Simulation summary

At the GGA-PBE level, Al2NiPt [No. 31] (+1.5% (100) biaxial strain, out-of-plane dimension fixed) shows a mean distance to the nearest neighbour of 2.527 Å, a shortest distance from Pt to its first shell of neighbours of 2.555 Å and a longest distance from Pt to its first shell of neighbours of 2.839 Å.

According to TPSS, TiZrHfN3 [No. 12] has a density of states within about 0.4 eV of the Fermi level of 0.317 states/eV per atom.